DFT results

wurtzite AlN with Mg on 12.5% of the cation sites and Ti on 12.5% of the cation sites, stress-free, one quasi-random Al36Mg6Ti6N48 cell, uniform polarization reversal through the layered hexagonal structure by PBEsol (remark: the same calculation in r2SCAN+rVV10 missed its lab check; real films switch at far lower fields) => intrinsic coercive field from the path's steepest slope (forward) 13.9 MV/cm, intrinsic coercive field from the path's steepest slope (backward) 14.1 MV/cm
amorphous SiO2 with 4.1 OH per nm², etch step (*O)3SiF + HCl(g) → (*O)2SiClF + *OH (HCl breaking the Si-O back bond), at a site where one Si atom starts bonded to F at 1.58, O at 1.60, O at 1.61, O at 1.63 Å, 1.45 nm² cell by ωB97M-V//r2SCAN+rVV10 (remark: r2SCAN+rVV10 missed its lab check on barriers; one patch of a glass that a learned potential made; one site of one small amorphous model; the reference surface relaxed to a lower form; the surface is metastable, as it has a lower form) => activation barrier (from the adsorbed state) 1.34 eV, transition-state energy (relative to the separated reactants) 1.08 eV, reverse barrier 1.75 eV
GeSi3 in P-4m2, Sn replacing Ge, ordered alloy, chemical potentials referenced to the elemental phases by rev-vdW-DF2 with HSE06 band edges (remark: not checked against measurements) => formation energy with Fermi level in mid gap 0.61 eV, most stable charge with Fermi level in mid gap 0.00 e
reaction Ta(N(CH3)2)2(NH3)* → Ta(N(CH3)2)(NH3)* + N(CH3)2* on N-terminated ε-TaN(10-11) by optB88-vdW//rev-vdW-DF2 (remark: the same calculation in rev-vdW-DF2 missed its lab check; close to its periodic image, so may depend on the cell's size) => activation barrier from the adsorbed reactant 0.80 eV
Rh2 supported on Si(100)-2×1 saturated with NH2 and H (one of each per dimer, all NH2 on the same side of the row), energetically lowest form found, including reactive binding to the surface by r2SCAN+rVV10 (remark: may include a change of the surface itself; an atom lies within the surface; it reacts with the surface, and a lower structure may well be missing) => shortest Rh-Rh distance within the cluster 2.99 Å, shortest distance to a surface Si atom 2.26 Å, net Bader charge on the cluster -1.51 e, net Hirshfeld spin moment on the cluster 0.0 μB, adhesion energy against the free cluster frozen in this shape (positive if bound) 8.81 eV
P at the Σ9 (114)[1-10] symmetric tilt boundary in body-centred cubic Mo, on Mo sites, solute coverage 2.37 atoms/nm² by r2SCAN => shortest P-Mo distance 2.46 Å, Bader charge of the P solute -1.20 e, expansion normal to the boundary, relative to the clean one -0.16 Å
amorphous InGaZnO4 (a-InGaZnO4), O atom (neighbours Zn at 2.02 Å (which has 4 O), In at 2.20 Å (6 O), In at 2.23 Å (5 O), In at 2.31 Å (6 O); 2.59 Å from the defect) at an O vacancy holding one H (charge -1; as H on metal; the missing O was bonded to 2 In and 2 Zn; nearest metals In at 2.0 Å, Zn at 2.0 Å, In at 2.5 Å, Zn at 2.8 Å and Ga at 3.6 Å) by r2SCAN (remark: not checked against measurements; a learned potential made the glass; it may ionize in a larger cell; metals trap two of the electrons, and in HSE06 such forms are almost never as stable as charge +1; without the cell's charged background, about 0.2 eV higher per unit of positive charge; with the core hole its sign may differ) => initial-state O 1s binding-energy shift (relative to its element's mean in the defect-free film) 0.12 eV, initial-state O 1s binding-energy shift (relative to the same atom without the defect) 0.39 eV
GaAl7N8 in Cm, Ti interstitial defect, alloy with ordered site occupancies by r2SCAN with HSE06 band edges (remark: a lower state may be missing; less sure for a partly filled d or f shell; an unsure finite-size correction; the host's gap may be too narrow) => transition level above valence band (+4/+3) 1.13 eV, transition level below conduction band (+4/+3) 4.10 eV, transition level above valence band (+3/+2) 2.18 eV, transition level below conduction band (+3/+2) 3.05 eV
N2 on the Sc/Si-terminated ScSi(010) surface (c < a < b setting) by rev-vdW-DF2 => shortest bond from adsorbate N to surface Sc 2.19 Å, N-N bond length within the adsorbate 1.18 Å
gaseous ZnEt2(NCMe), name: (acetonitrile)diethylzinc by ωB97M-V without VV10//ωB97X-D3(BJ) => dipole moment 5.96 D
HfO2 in Pca21, vacancy of Hf next to a vacancy of O, charge -1, spin 1/2, on the O site with 3 Hf at a mean 2.10 Å, about C1 symmetry by HSE06 (remark: this charge is never the stable one; the electron may be partly the host's own) => net spin on all the Hf atoms -0.03 electrons, net spin on all the O atoms 1.03 electrons
TiCl3 + HCl abstraction channel of the gas-phase H + TiCl4 reaction by ωB97X-D3(BJ) => Ti-Cl distance (reacting bond in the first reactant) 2.16 Å, Ti-Cl Mayer bond order (reacting bond in the first reactant) 1.20, Hirshfeld charge on the Ti in the first reactant 0.42 e
rutile TiO2 in P42/mnm, Fe on Ti's site, charge 0, spin 2, about D2h symmetry, nucleus: Fe with 6 O at 1.87 to 2.06 Å, part of the defect and with the most spin by HSE06 (remark: transition-metal guests' couplings missed their lab check; the orbital term is left out, and may be large) => principal ⁵⁷Fe hyperfine value (smallest in size) -7.92 MHz, principal ⁵⁷Fe hyperfine value (middle in size) -17.9 MHz, principal ⁵⁷Fe hyperfine value (largest in size) -18.3 MHz, core-polarization part of the isotropic ⁵⁷Fe hyperfine coupling -31.1 MHz
Ce-doped m-HfO2 (P21/c), 6.25 cat% Ce, epitaxially strained to the (111) plane of the polar phase at +2% biaxial strain, in its own lowest-energy orientation, single Hf30Ce2O64 SQS by HSE06 on r2SCAN+rVV10 geometries (remark: not checked against measurements) => theoretical band gap (counting any defect levels) 4.23 eV
all-amorphous La2O3-on-HfO2 stack, O atom (bonded to 3 Hf at 2.05 to 2.10 Å; 1.5 Å into the amorphous HfO2 from the interface) in a stack by PBEsol ΔSCF on HSE06 geometries (remark: atoms' shifts narrowly missed their lab check; one small model of the interface; includes this model's interface dipole) => core-level O 1s binding-energy shift (relative to the mean line inside the amorphous La2O3) 1.13 eV, initial-state part of the O 1s shift (relative to the mean line inside the amorphous La2O3) 0.74 eV, final-state (screening) part of the O 1s shift (relative to the mean line inside the amorphous La2O3) 0.39 eV
hydrogenated amorphous silicon, with 10% H (modelled as H12Si108), reaction Si-H + H2 → Si-H + H2 of one molecule with one Si-H bond, at one 1.5 Å bond picked as typical, with the attacked Si bonded to H at 1.50, Si at 2.33, Si at 2.35 and Si at 2.48 Å, and the leaving H to 1 Si by rev-vdW-DF2 on r2SCAN+rVV10 geometries (remark: the same calculation in r2SCAN+rVV10 missed its lab check on reaction energies; a learned potential made the glass; some cells of the glass have a lower form; an exchange, so it measures only a rearrangement of the glass) => reaction energy (from the free gas and the empty glass, with the by-product removed to the gas, negative if favourable) 0.00 eV
MFM capacitor at V = 0 (film: Pca21 Hf0.5Zr0.5O2 (111), both electrodes: Ru (0001)), 6 cation planes thick, ordered alloy, hcp Ru strained to fit the film, abrupt single-domain model, polarization counted from cubic fluorite, with Ta in place of all the outermost cations and 1/2 O added for each outermost cation at its top interface, polarized toward the top interface, at the interface that the polarization points away from by r2SCAN+rVV10 (remark: not checked against measurements; the film became distorted at an interface) => areal density of contacts from the film's Hf to the electrode's Ru 15.5 per nm², shortest length of contacts from the film's Hf to the electrode's Ru 2.99 Å, mean length of contacts from the film's Hf to the electrode's Ru 3.42 Å
Al7BN8 in Cm, Ti on Al's site, an ordered alloy, on the 4b site with 4 N neighbours at a mean 1.90 Å by r2SCAN with HSE06 band edges (remark: less sure for a partly filled d or f shell; a charge may not be stable; the carriers may be the host's own; the host's gap may be too narrow; this method missed its lab check) => transition level above valence band (-1/-2) 4.79 eV, transition level below conduction band (-1/-2) 0.30 eV
elementary step CH2C(O)CHO* + O* → CH2C(O)CO* + OH* on Cu(111) by harmonic transition-state theory on r2SCAN+rVV10//rev-vdW-DF2 (remark: the same calculation in rev-vdW-DF2 missed its lab check on barriers) => log10 of the forward rate constant in s⁻¹ (200 °C, per site at unit coverages) 0.7, log10 of the forward rate constant in s⁻¹ (300 °C, per site at unit coverages) 3.0, log10 of the forward rate constant in s⁻¹ (400 °C, per site at unit coverages) 4.6, log10 of the backward rate constant in s⁻¹ (300 °C, per site at unit coverages) 1.6
complex of one oxygen vacancy and 2 fluorine atoms near the a-HfO2/a-InGaZn4O7 interface, z = 2.7 Å into amorphous InGaZn4O7, with z = 0 at interface 1 by r2SCAN (remark: one site in one model; includes a wider rearrangement of the stack; a lower structure may be missing; not checked against measurements) => binding energy (positive if bound) relative to 2 free F atoms (Fermi level at the VBM of amorphous InGaZn4O7) 6.23 eV, binding energy (positive if bound) relative to 2 free F atoms (Fermi level at mid-gap of amorphous InGaZn4O7) 7.56 eV, binding energy (positive if bound) relative to 2 free F atoms (Fermi level at the CBM of amorphous InGaZn4O7) 8.88 eV
Cp(ads) → cyclo[CCHCHCHCH](ads) + H(ads) on the Ru(10-15) surface by optB88-vdW//rev-vdW-DF2 (remark: not checked against measurements) => reaction energy (each species adsorbed separately) -0.20 eV
CH2C(a) → CH2(a) + C(a), HfN(100), Hf/N termination by optB88-vdW//rev-vdW-DF2 (remark: not checked against measurements; the program warned about an electronic state) => reaction energy (each species adsorbed separately) 0.65 eV
ionizing electron–Bi(SH)2 collision in the gas phase that yields the Bi(SH) cation, a neutral SH fragment and 2 free electrons by B2GP-PLYP-D3(BJ)//ωB97X-D3(BJ) (remark: not checked against measurements) => thermochemical threshold energy at 0 K 9.69 eV
HZO in Pc, Ti replacing Hf, polar orthorhombic phase, Hf and Zr in alternate (001) planes, charge -2, spin 1, about C1 symmetry, nucleus: Ti with 7 O at 2.15 to 2.41 Å, part of the defect and with the most spin by DD-PBE0 on HSE06 geometries (remark: not checked against measurements) => quadrupole coupling eQVzz/h of ⁴⁷Ti -24.5 MHz
amorphous Ga-Zn oxide (Ga:Zn = 1:1), Zn atom (bonded to 4 O; 3.76 Å from the defect) at an O vacancy holding two H (charge +2; as one H on metal and a hydroxyl; the missing O was bonded to 2 Ga and 2 Zn; nearest metals Ga at 1.8 Å, Zn at 2.6 Å, Zn at 2.9 Å, Ga at 3.0 Å and Zn at 3.1 Å) by LAK on r2SCAN geometries (remark: such values missed their lab check; a learned potential made the glass; the sign means little, as η is near 1) => quadrupole coupling C_Q of ⁶⁷Zn 28.2 MHz
Ge-doped wurtzite Al0.75Sc0.25N with Ge on 12.5% of cation sites and charge-compensating vacancies on 4.17% of cation sites, fully relaxed, one Al28Sc12Ge6N48 SQS, lowest unconstrained polarization switching pathway found for 48 f.u. by HSE06 on r2SCAN+rVV10 geometries => theoretical band gap (at the transition state) 3.74 eV
the gas-phase reaction PH2(OiPr) → PH + iPrOH by PBE0-D3(BJ) (remark: not checked against measurements; the products need a change of spin) => activation enthalpy at 298 K (one step) 254.7 kJ/mol, activation entropy at 298 K and 1 bar (one step) 1 J/(mol K)
amorphous In-Ga mixed oxide with a molar In-to-Ga ratio of 1:2, Ga atom (bonded to 4 O at 1.80 to 1.86 Å), melt-quench model no. 1, without defects by r2SCAN (remark: such values missed their lab check; a learned potential made the glass) => quadrupole coupling C_Q of ⁷¹Ga 19.8 MHz, field-gradient asymmetry η 0.70
scandium substituted on the hafnium site at the 180° domain wall on (010) in ferroelectric Pca2_1 Hf0.5Zr0.5O2, Pbca-like wall with tetragonal mode reversed and polar layers in registry, layered cation order along c, q = -1, defect at (0, 0, 0) in the nonpolar parent cell, one defect per 53 Å² of wall, wall motion with O passing through the cation plane by r2SCAN on r2SCAN+rVV10 geometries (remark: not checked against measurements; uncorrected for its images' field, which can attract the wall) => barrier for the wall to step through the defect (easier direction) 0.845 eV, barrier for the wall to step through the defect (harder direction) 0.849 eV, highest overall climb for the wall to pass the defect (easier direction) 0.845 eV, highest overall climb for the wall to pass the defect (harder direction) 0.849 eV
Ag at the coincidence interface of Cu(111) with bcc Ta(110), substituting on the most open Cu site, one solute atom per 0.78 nm², matched at 14:10 surface cells, rotated by 10.2°, Ta strained by 3.1% and -2.7% by r2SCAN (remark: not checked against measurements; an idealized interface, with no sites tried inside the Ta) => segregation energy from a substitutional site in bulk Cu (negative if bound) -0.14 eV
Rh2Si in Pnma, interstitial Si, Si-Si split interstitial on the Si site, lowest-energy configuration found by PBEsol + dilute-defect thermodynamics with r2SCAN vibrations (remark: not checked against measurements) => log10 of the equilibrium concentration per lattice site at 400 °C (stoichiometric crystal) -28.1, log10 of the equilibrium concentration per lattice site at 400 °C (0.2 at.% excess Rh) -34.0, log10 of the equilibrium concentration per lattice site at 400 °C (0.2 at.% excess Si) -18.4
amorphous In-Ga-Zn oxide (In:Ga:Zn = 4:1:1), O atom (bonded to 4 In; 3.05 Å from the defect) at an O vacancy (charge +2; the missing O was bonded to 3 In and 1 Ga; nearest metals In at 2.2 Å, Ga at 2.2 Å, In at 2.4 Å, In at 2.7 Å and Zn at 3.0 Å) by r2SCAN (remark: such values missed their lab check; a learned potential made the glass; includes a lasting rearrangement of the glass) => quadrupole coupling C_Q of ¹⁷O 3.61 MHz, field-gradient asymmetry η 0.79